Computed values

## am-InGaZnO4, O atom (of a hydroxyl; neighbours Zn at 1.99 Å (which has 4 O), Zn at 2.00 Å (4 O), In at 2.32 Å (4 O); H at 0.972 Å; 0.97 Å from the defect) at interstitial H (charge -1; as a hydroxyl; nearest metals Zn at 2.3 Å, Zn at 2.5 Å, Zn at 2.6 Å, In at 2.7 Å and Ga at 3.3 Å)
r2SCAN results
remark: not checked against measurements; a learned potential made the glass; it may ionize in a larger cell; metals trap two of the electrons, and in HSE06 such forms are almost never as stable as charge +1; without the cell's charged background, about 0.2 eV higher per unit of positive charge; with the core hole its sign may differ
initial-state O 1s binding energy relative to the average for oxygen in the defect-free film: 0.26 eV
ΔE_B(O 1s, initial state) with respect to the same site in the defect-free cell: 0.35 eV